PBEsol ΔSCF on r2SCAN+rVV10 geometries predicts that a surface Mo atom (bonded to 10 Mo, and to O and S of the adsorbate; 0.1 Å above the adsorbate-free surface's top heavy atom; one of 2 alike) beside reacted SO2 (split into 2 × O (on Mo) and S (on Mo)) on pristine Mo(110) (surface coverage 0.89 nm⁻²) (remark: other products may be lower) has a core-level Mo 3d5/2 binding energy (from the Fermi level, calibrated to one measured line) of 227.98 eV and a core-level Mo 3d5/2 binding-energy shift (relative to the substrate's own line) of 0.09 eV.